DFT results

Formula  Symmetry  System  Theory  Remark  Result
gas-phase dissociation Ta(tBu)Cl4 → TaCl4 + tBu  -  -  B2GP-PLYP-D3(BJ)//ωB97X-D3(BJ)  not checked against measurements  energy required to break the bond at T = 0 K 2.09 eV
dissociative attachment process e + Hf(SiCl3)Cl3 → Cl⁻ + Hf(SiCl3)Cl2 in the gas phase  -  -  r²SCAN-D4//ωB97X-D3(BJ)  not checked against measurements  thermochemical onset at 0 K 1.90 eV
clean (110) surface of molybdenum  -  reaction Ta(NtBu)(NMe2)3 → C10H26N4Ta* + H* (by C-H scission; Ta(NtBu)(NMe2)3 = (tert-butylimido)tris(dimethylamido)tantalum), slab cell with a surface area of 1.12 nm²  optB88-vdW//r²SCAN+rVV10  not checked against measurements  ΔE, separated reactants → adsorbed products, annealed surface -4.21 eV
an extra Ni atom in amorphous CaMgSi2O6  -  charge +3, mean over cells' lowest sites  r2SCAN  this method missed its lab check; a learned potential made the glass; charge or spin leaves the guest in some cells  distance between Ni and the closest atom 1.86 angstrom
α-Si3N4  P31c  interstitial Na  r2SCAN  may be far off, from a poor partition  sodium Bader net charge at a total defect charge of +1 0.86 e
alpha-quartz silica  P3_221  defect pair of hydrogen at an interstitial site and tin on the silicon site (H_i–Sn_Si), charge 0, spin 1/2, about C1 symmetry, nucleus: O with 1 Si at 1.61 Å and 1 Sn at 1.95 Å, 1.95 Å from the atom with the most spin  HSE06  -  smallest-magnitude principal value of the ¹⁷O hyperfine tensor -40.4 MHz; ¹⁷O principal hyperfine coupling constant (middle by magnitude) -40.9 MHz; ¹⁷O A-tensor eigenvalue of largest magnitude -103 MHz; A_iso^core(¹⁷O) 16.3 MHz
(2×1)-reconstructed Ge(100) surface with each dimer atom capped by a single Cl  -  etch step (*Ge)2(*GeCl)GeCl + HF(g) → (*Ge)2(*GeCl)GeF + HCl(g) (HF replacing Cl), 1.28 nm² slab model  transition-state theory on rev-vdW-DF2//r²SCAN+rVV10  r2SCAN+rVV10 missed its lab check on barriers  log10 of the reaction rate per free site in s⁻¹ from the gas phase at 1 Torr and 25 °C -7.8; log10 of the reaction rate per free site in s⁻¹ from the gas phase at 1 Torr and 250 °C -3.3; log10 of the reaction rate per free site in s⁻¹ from the gas phase at 1 Torr and 600 °C -0.8; log10 of the rate constant in s⁻¹ for reaction from the adsorbed state at 25 °C -1.9; log10 of the rate constant in s⁻¹ for reaction from the adsorbed state at 250 °C 4.4
vacant O site with NH introduced, near the interface of amorphous SiO2 on amorphous InGaZnO4  -  in the amorphous InGaZnO4, 6.4 Å away from interface 1  TASK  one site in one model; one charge is only metastable; the glass itself may hold the carrier; the same calculation in HSE06 missed its lab check  (+1/0) charge transition level above the a-InGaZnO4 VBM -0.01 eV
splitting of chemisorbed SiClOCH3 into adsorbed SiOCH3 and a chlorine adatom on Si-terminated TaSi2(10-12)  -  -  r²SCAN+rVV10//rev-vdW-DF2  not checked against measurements  reaction energy at infinite separation of the adsorbed species -0.51 eV
4H-SiC(0001), with one H on each top Si atom  -  etch step (*C)2SiF2 + HF(g) → (*C)SiF3 + *CH (HF breaking the Si-C back bond; once the site has reacted with 1 HF), 0.98 nm² cell  transition-state theory on RPBE//r²SCAN+rVV10  r2SCAN+rVV10 missed its lab check on barriers; on the hexagonally stacked one of this polytype's two terraces  log10 of the reaction rate per free site in s⁻¹ from the gas phase at 1 Torr and 25 °C -36.8; log10 of the reaction rate per free site in s⁻¹ from the gas phase at 1 Torr and 250 °C -19.9; log10 of the reaction rate per free site in s⁻¹ from the gas phase at 1 Torr and 600 °C -10.9
isolated W adatom on 1 ML pseudomorphic Ag/W(110)  -  -  r²SCAN+rVV10  the clean slab's structure differs between functionals; the added element's arrangement is assumed  nearest-neighbor Ag distance at the lowest-energy site 2.69 angstrom; Δz from the clean surface's topmost atom, at the most stable binding site 1.98 angstrom; q_Bader at the most stable adsorption site 0.31 e; unsigned Hirshfeld spin moment of the adatom in its ground-state adsorption site 3.82 μB
HCOOH(ads) on Ir(111)  -  -  rev-vdW-DF2  -  smallest bond length between O of the adsorbate and Ir of the surface 2.16 angstrom; longest oxygen-carbon bond length in the adsorbate 1.30 angstrom; length of the C–H bond in the adsorbed state 1.10 angstrom; length of the O–H bond in the adsorbed state 1.02 angstrom
amorphous form of Ga2O3  -  O atom (neighbours Ga at 1.87 Å (which has 3 O), Ga at 1.87 Å (4 O), Ga at 1.94 Å (5 O); 2.42 Å from the defect) at an O vacancy (charge 0; the missing O was bonded to 3 Ga; nearest metals Ga at 1.3 Å, Ga at 1.7 Å, Ga at 3.0 Å, Ga at 3.2 Å and Ga at 3.3 Å), 1 eV smearing, energy calibration from the experimental ZnO peak position  r²SCAN with a full core hole  such values missed their lab check; a learned potential made the glass; includes a lasting rearrangement of the glass  rising-edge energy at 0.25 Mb in the O K-edge absorption spectrum 532.78 eV; intensity-weighted mean energy of the O K-edge absorption (528–548 eV) 538.86 eV; oxygen K-edge absorption peak energy (1st of 4 peaks) 535.1 eV; O K-edge XAS peak position (peak 2 of 4) 537.0 eV; position of the 3rd of 4 oxygen K-edge X-ray absorption peaks 539.3 eV; oxygen K-edge absorption peak energy (4th of 4 peaks) 544.2 eV
HfZrO4  Pc  C on O's site next to interstitial H, polar orthorhombic phase, Hf and Zr in alternate (001) planes, charge +1, at a 3-fold site of O, C1 symmetry, local vibrational mode: the 2nd highest of 4, a bend or wag of H across its bond to C  r2SCAN  the structure may be metastable in r2SCAN  harmonic frequency shift on replacing the defect's hydrogen with deuterium -319.4 cm-1; harmonic H/D frequency ratio with the defect's H replaced by D 1.343; change in harmonic wavenumber when the defect's carbon-12 atom is replaced by carbon-13 -2.5 cm-1; change in harmonic vibrational frequency on ¹⁸O labelling of one ¹⁶O lying 1.55 Å from the C of the defect -3.0 cm-1
amorphous form of InGaZnO4  -  O atom (bonded to 1 In, 1 Ga and 1 Zn; 3.89 Å from the defect) at interstitial H (charge -1; as H on metal; nearest metals Zn at 1.6 Å, Zn at 1.8 Å, In at 2.7 Å, In at 2.7 Å and Zn at 3.2 Å)  r2SCAN  such values missed their lab check; a learned potential made the glass; usually not the lowest form at this charge; includes a lasting rearrangement of the glass  ¹⁷O quadrupole coupling constant (C_Q) 3.48 MHz; asymmetry parameter η of the electric field gradient tensor 0.65
hcp-Ru(0001)/rocksalt-TiN(001) (4 atomic layers)/hcp-Ru(0001) junction  -  stacking sequence from the bottom, 16:11:16 surface-cell match, coherency strain at most 2.1%, relative azimuthal rotation of close-packed rows between neighbours 4° then 4°  r2SCAN  an idealized interface  net charge per unit area of the bottom Ru from Bader analysis -1.2 e/nm²; net Bader charge per unit area of the TiN 2.5 e/nm²; top Ru net Bader charge per unit interface area -1.2 e/nm²